Calculated properties

LaMn2Ga2 (space group No. 139) | DFT-LDA (remark: not the ground state) | formation energy: -0.10 eV/atom
ScTiPt2 (space group Pmma) | HSE | formation energy: -1.18 eV/atom